We ran r²SCAN on Li2ZnSiO4 (P21/c) (at 300 K) and found that its lattice thermal conductivity κL is 9.8 W m-1 K-1, its monoisotopic lattice thermal conductivity is 10 W m-1 K-1, its lattice thermal conductivity of a polycrystal with 100 nm grains is 5.2 W m-1 K-1, its phonon thermal diffusivity is 3.6 mm²/s, its CV/V is 2.73 MJ/(m³ K) and its heat-capacity-weighted relative anharmonic linewidth (% of phonon frequency) is 1.6.
When Ca(O2)2 (#10) is calculated with r2SCAN+rVV10, the average phonon frequency of the Ca atoms is 217 cm-1 and the average phonon frequency of the O atoms is 357 cm-1.
We ran HSE06 with spin–orbit coupling on mobile holes (h⁺) in PbSb2O6-type SrSb2O6 (#162) (remark: The holes are so heavy that they may hop rather than move in bands, which the calculation assumes) and found that its 600 K Seebeck coefficient when doped to 1e+18 carriers per cubic centimeter is 864 μV K⁻¹, its 600 K Seebeck coefficient when doped to 1e+19 carriers per cubic centimeter is 666 μV K⁻¹, its 600 K Seebeck coefficient when doped to 1e+20 carriers per cubic centimeter is 468 μV K⁻¹ and its 600 K Seebeck coefficient when doped to 1e+21 carriers per cubic centimeter is 270 μV K⁻¹.
We ran r2SCAN+U on CsMnF4 (#85) (at 300 K) and found that its wavenumber below which vibrational modes carry 50% of the heat current is 104 cm-1 and its wavenumber below which vibrational modes carry 90% of the heat current is 562 cm-1.
We ran r²SCAN on LaCuIn (#189) and found that its root-mean-square displacement of La along one axis at 298 K is 0.098 angstrom, its root-mean-square displacement of Cu along one axis at 298 K is 0.113 angstrom and its root-mean-square displacement of In along one axis at 298 K is 0.096 angstrom.
When melilite-type Er2Be2GeO7 (at 600 K) is calculated with r²SCAN, the grain-interior phonon thermal conductivity parallel to a at 100 nm grain size is 2.0 W m-1 K-1, the grain-interior phonon thermal conductivity parallel to b at 100 nm grain size is 2.0 W m-1 K-1 and the lattice thermal conductivity along the c axis within a single 100 nm grain is 1.9 W m-1 K-1.
We ran r²SCAN on LiCaSb (Pnma) (at 600 K) and found that its lattice thermal conductivity κL is 1.8 W m-1 K-1, its monoisotopic lattice thermal conductivity is 1.8 W m-1 K-1, its lattice thermal conductivity of a polycrystal with 100 nm grains is 1.4 W m-1 K-1, its phonon thermal diffusivity is 1.1 mm²/s, its CV/V is 1.65 MJ/(m³ K) and its heat-capacity-weighted relative anharmonic linewidth (% of phonon frequency) is 4.4.
When LiCeO2 (P21/c) (at 300 K) is calculated with r2SCAN+U, the median mean free path Λ of thermal energy carriers is 22 nm, the median group velocity of heat-carrying phonons is 3.0 km s⁻¹ and the median relaxation time of heat-carrying phonons is 6.9 ps.
When AuAlSe2 (#84) is calculated with r2SCAN+rVV10, the vibrational Helmholtz free energy at 50 K is 30 meV/atom, the vibrational Helmholtz free energy at 100 K is 23 meV/atom, the vibrational Helmholtz free energy at 200 K is -2 meV/atom, the vibrational Helmholtz free energy at 298 K is -38 meV/atom, the vibrational Helmholtz free energy at 600 K is -190 meV/atom and the vibrational Helmholtz free energy at 1000 K is -450 meV/atom.
When holes in LuAlO3 (I4/mcm) is calculated with HSE06 with spin–orbit coupling, the 900 K Seebeck coefficient when doped to 1e+18 carriers per cubic centimeter is 907 μV K⁻¹, the 900 K Seebeck coefficient when doped to 1e+19 carriers per cubic centimeter is 709 μV K⁻¹, the 900 K Seebeck coefficient when doped to 1e+20 carriers per cubic centimeter is 511 μV K⁻¹ and the 900 K Seebeck coefficient when doped to 1e+21 carriers per cubic centimeter is 313 μV K⁻¹.
We ran r²SCAN on Pr3Si6N11 (#100) and found that its average on-site harmonic force constant for praseodymium is 202 N/m, its average on-site harmonic force constant for silicon is 567 N/m and its average on-site harmonic force constant for nitrogen is 365 N/m.
We ran r²SCAN on β-SiB3 and found that its rms displacement u_rms of Si along [100] at T = 298 K is 0.074 angstrom, its RMS atomic displacement (Si, b axis, 298 K) is 0.057 angstrom, its u_rms of Si along c at 298 K is 0.061 angstrom, its rms displacement u_rms of B along [100] at T = 298 K is 0.061 angstrom, its RMS atomic displacement (B, b axis, 298 K) is 0.061 angstrom and its u_rms of B along c at 298 K is 0.061 angstrom.
When BiAl2SbO8 (#65) is calculated with r²SCAN (remark: without LO-TO splitting), the ω_max(Γ) is 778 cm-1.
When mobile holes (h⁺) in RuPS (#14) is calculated with HSE06 with spin–orbit coupling, the 900 K Seebeck coefficient when doped to 1e+18 carriers per cubic centimeter is 700 μV K⁻¹, the 900 K Seebeck coefficient when doped to 1e+19 carriers per cubic centimeter is 526 μV K⁻¹, the 900 K Seebeck coefficient when doped to 1e+20 carriers per cubic centimeter is 332 μV K⁻¹ and the 900 K Seebeck coefficient when doped to 1e+21 carriers per cubic centimeter is 164 μV K⁻¹.
We ran HSE on Y3VO7 (#20) and found that its clamped-ion dielectric permittivity ε(∞) is 4.71, its n is 2.17, its linear birefringence is 0.061, its normal-incidence reflectivity from ε∞ is 0.136 and its electronic contribution to the polarizability is 18.4 Å³ per formula unit.
We ran r2SCAN with spin–orbit coupling on negative charge carriers (e⁻) in Ag2SiP2 (#122) (remark: The undoped crystal's own electrons and holes change the coefficient by 10 μV/K or more up to 10¹⁸ per cm³ at 600 K and up to 10¹⁹ at 900 K, and the second set's often at heavier doping and lower temperature too. Those values hang on the gap, and on giving electrons and holes the same relaxation time. r2SCAN usually makes a gap too narrow. HSE06 gives these bands a gap of 0.62 eV) and found that its max. power factor/τ (T = 300 K) is 3.6 ×10¹⁰ W/(m K² s), its max. power factor/τ (T = 600 K) is 8.3 ×10¹⁰ W/(m K² s) and its max. power factor/τ (T = 900 K) is 14 ×10¹⁰ W/(m K² s).